DFT results

Mo12Ga2AlSi (Pmmm) / r2SCAN / elastic constant (C11) 468 GPa / elastic constant (C12) 135 GPa / elastic constant (C13) 136 GPa / elastic constant (C22) 469 GPa / elastic constant (C23) 136 GPa / elastic constant (C33) 468 GPa